Calculations on rhombohedral K1 Nd1 Te2 (R-3m, No. 166) with DFT (r2SCAN) yield a compression modulus of 28 GPa.
With r2SCAN+rVV10, we obtain for a (1 0 0)-oriented monoclinic Al6 Cl1 N5 O1 surface (Cc, No. 9) a surface energy γ of 0.49 J m⁻².
Calculations on Ho4PtAl (F-43m) with DFT (r2SCAN) (remark: 4f moments left out) yield a net magnetic moment μ of 0.00 μ_B/atom.
With DFT (r2SCAN), we obtain for a (1 1 2)-oriented tetragonal ordered LiGa0.5Al0.5Ge surface (P-4m2, No. 115) (remark: on (112), N next to Al and Li, H to Ge and Li) a r2SCAN E_act for NH3_ads dissociation of 0.82 eV and a transition-state (TS) energy for NH3 splitting at the r2SCAN level of -0.15 eV.
With r2SCAN+rVV10, we obtain for Sn(BF4)2 (C2/m) a ρ_calc of 3.80 g/cm^3, a signed distance to the hull of all other phases (positive above) of -13 meV per atom and an E_coh per atom of 5.02 eV per atom.
Calculations on tetragonal Ca1 F4 O4 S1 Zr1 (I-4, No. 82) with hybrid DFT (HSE06) yield a theoretical Eg^dir of 7.05 eV, a ρ_calc of 3.58 g/cm^3 and a signed distance to the hull of all other phases (positive above) of 72 meV per atom.
With HSE06+D3, we obtain for rhombohedral Na1 P1 Sn1 (R3m, No. 160) a theoretical Eg^dir of 2.26 eV and a ρ_calc of 3.98 g/cm^3.
Calculations on Lu2Cu2O2(OH)SeS (R-3m) with r2SCAN+D4 yield an average volume per atom of 14.1 A^3/atom.